amorphous Ta2O5 surface with OH at an areal density of 4.7 nm⁻², surface O atom (bonded to 2 Ta, and to Hf of the adsorbate; 1.7 Å below the adsorbate-free surface's top heavy atom) beside the adsorbed product of the step O-Hf(NEtMe)3* + H2O → O-Hf(NEtMe)2(OH)* + HNEtMe (earlier: Hf(NEtMe)4 binds at O-H and loses NEtMe as HNEtMe), adsorbed at an areal density of 0.79/nm² | r2SCAN+rVV10 (remark: one small patch, and a learned potential made the glass; the surface is metastable, as it has a lower form; the product may have lower forms) | shortest O–Ta bond length: 2.00 Å | longest O–Ta bond: 2.07 Å | O(surface)-Hf(adsorbate) bond distance: 2.16 Å